DFT results

RPBE-D3//r2SCAN+rVV10 gives AsH3 on 4H-SiC(0001) terminated by one OH group per surface Si atom (1.02 intact molecules per nm²) (remark: not checked against measurements; an idealized termination) an adsorption energy (negative if bound) of -0.20 eV.
ωB97M-V//ωB97X-D3(BJ) gives the Cl-loss channel forming Mo(O)H⁻ in DEA to gaseous Mo(O)HCl (remark: not checked against measurements; a ground state's spin is unsure) a thermochemical threshold energy at 0 K of 3.49 eV.
LAK on r2SCAN geometries gives an O atom (bonded to 2 In and 1 Ga; 3.35 Å from the defect) at interstitial H (charge -1; as H on metal; nearest metals Ga at 1.6 Å, Ga at 2.6 Å, In at 2.7 Å, Zn at 2.9 Å and Ga at 3.0 Å) in amorphous form of InGaZnO4 (remark: such values missed their lab check; a learned potential made the glass; usually not the lowest form at this charge) a quadrupole coupling C_Q of ¹⁷O of 5.50 MHz.
transition-state theory on rev-vdW-DF2//r2SCAN+rVV10 predicts that tetrakis(dimethylamido)molybdenum adsorbed on a full inhibitor layer of acetic acid (bound by AcOH + OH* → C2H3O2* + H2O; 3.4 per nm²) on amorphous SiO2 surface with an OH density of 4.1 nm⁻² (surface cell area 1.45 nm², p = 10 Pa) (remark: not checked against measurements; one patch of a glass that a learned potential made; the slab has a lower form; with estimated vibrations) has a log10 of the equilibrium fractional coverage by the intact molecule, ignoring reactions (250 °C) of -12.9.
r2SCAN-D4//ωB97X-D3(BJ) gives the gas-phase ligand exchange Ti(N(CH3)2)4 + AlH3 → TiH(N(CH3)2)3 + AlH2(N(CH3)2) (remark: not checked against measurements) a reaction enthalpy at 298 K of -1.5 kJ/mol.
LDA gives GaN:Ca,Hf (25 and 25 cat%, respectively), layered hexagonal structure with the layers fixed flat (stress-free, Ga24Ca12Hf12N48 SQS supercell, one configuration) (remark: not checked against measurements) a lattice constant a of 3.572 Å and a lattice constant c of 4.600 Å.
DD-r2SCAN predicts that the ruthenium interstitial (Ru_i) in alpha-aluminium oxide (R-3c) (M_tot = 1 μ_B at q = +3, M_tot = 0 μ_B at q = +2, metastable state at q = +2) (remark: from an extrapolated curve; such barriers missed their lab check, and real ones can be far lower) has a classical capture barrier from the configuration-coordinate curves (hole capture at charge +2) of 1.15 eV.
HSE06 on r2SCAN geometries gives an O atom (bonded to 2 In, 1 Ga and 1 Zn at 1.88 to 2.35 Å) in amorphous oxide with a metal composition of In:Ga:Zn = 2:1:2 (sample 2, generated by quenching, no defect introduced) (remark: such values missed their lab check; a learned potential made the glass) a quadrupole coupling C_Q of ¹⁷O of -4.17 MHz.
PBE0-D3(BJ)//ωB97X-D3(BJ) gives the gas-phase dissociation Hf(SiH3)(OMe)3 → Hf(OMe)3 + SiH3 (remark: not checked against measurements) a bond dissociation energy at 0 K of 2.85 eV.
LAK + Boltzmann transport with a constant mean free path gives marcasite-type nickel diarsenide (r2SCAN-relaxed structure, c < a < b) (remark: not checked against measurements) a transverse orbital magnetoresistance Δρ/ρ (averaged over three axes, with field times mean free path at 100 T nm) of 0.91 %, a transverse orbital magnetoresistance Δρ/ρ (averaged over three axes, with field times mean free path at 1000 T nm) of 33 %, a longitudinal orbital magnetoresistance Δρ/ρ (averaged over three axes, with field times mean free path at 100 T nm) of 0.40 % and a longitudinal orbital magnetoresistance Δρ/ρ (averaged over three axes, with field times mean free path at 1000 T nm) of 11 %.
HSE06 ΔSCF on r2SCAN+rVV10 geometries predicts that a surface Zn atom (bonded to 3 O, and to O of the adsorbate; 1.4 Å below the adsorbate-free surface's top heavy atom) beside the adsorbed product of the step O-H* + MoO2Cl2 → O-MoO2Cl* + HCl on hydroxylated wurtzite ZnO(0001) (5.6 bridging OH/nm²) (adsorption density 0.92 nm⁻²) (remark: its lab check passed, but had no case like this; the slab has an unscreened polarization field; the slab's own field lowers the top's lines by roughly 0.2 eV against the substrate's; its calibration, in a metal, may not carry over; the product may have lower forms) has a core-level Zn 2p3/2 binding energy (from the vacuum level of the adsorbate-free surface, calibrated to one measured line) of 1024.40 eV.
r2SCAN on r2SCAN+rVV10 geometries predicts that the reaction P-O + NH3 → P-NH2 + H-O of one molecule with one P-O bond in amorphous Si28B6P4O75 (BPSG, 3 B : 2 P : 14 Si) (at one 1.58 Å bond picked for a low transition state and for a low product, with the attacked P bonded to 4 O, and the leaving O to 1 P and 1 Si at an angle of 122° to the bond) (remark: barely checked against measurements; the glass is a bond-switching model; probably about 0.2 eV too low, to judge by coupled cluster on molecules) has a transition-state energy (relative to the free gas and the empty glass) of 1.21 eV.
scalar-relativistic Hartree-Fock gives the strontium–iridium neutral-atom pair in isolation (lowest electronic state found, relative to the separated-atom limit) (remark: not checked against measurements) an interaction energy (0.8 Å apart) of 628.5 eV, an interaction energy (0.9 Å apart) of 383.0 eV and an interaction energy (1 Å apart) of 235.4 eV.
PBE0-D3(BJ) on r2SCAN+rVV10 geometries predicts that the reaction Si-N + HCl → Si-Cl + H-N of one molecule with one Si-N bond in amorphous SiOCN containing 11 atomic percent hydrogen (modeled as Si40O40N18C10H14) (a 1.74 Å bond chosen as representative, with 3 O and 1 N on the attacked Si and 1 H and 2 Si on the leaving N, whose other bonds make 107° and 139° with it) (remark: barely checked against measurements; the glass is a bond-switching model; probably about 0.2 eV too low, to judge by coupled cluster on molecules; the attacked bond doesn't fully break) has a transition-state energy (relative to the free gas and the empty glass) of 1.48 eV and an activation barrier (from the molecule's lowest state beside the bond) of 1.99 eV.
ωB97M-V//ωB97X-D3(BJ) predicts that the gas-phase dissociative ionization e⁻ + PH2(vinyl) → PH2 + C2H3⁺ + 2 e⁻ (remark: not checked against measurements) has a thermochemical threshold energy at 0 K of 11.93 eV.
r2SCAN+rVV10//rev-vdW-DF2 predicts that surface-bound SiH3 on silicon-terminated NiSi2(111) (remark: the same calculation in rev-vdW-DF2 missed its lab check) has a formation energy (against SiH4(g) and H2(g)) of -0.75 eV.